compound, space group, theory, result, experiment
Ba4AcIn2SnO10, P4/mmm, r²SCAN, magnetic moment 0.00 Bohr magnetons per atom, -
VS, P63/mmc, r²SCAN, volumetric mass density 4.40 g/cm3; energy above the lowest-energy combination of other phases -95 meV per atom; cohesion energy 5.13 eV per atom, "density 4.89 g/cm³ (hexagonal, theoretical density)"
Ta2WO8, Cmm2, r²SCAN, computed VBM–CBM gap 2.34 eV, -
K2Si2O5, Pccn, "r2SCAN, for its lowest face", specific surface energy 0.44 J m⁻²; ionization potential of the surface 3.93 eV, -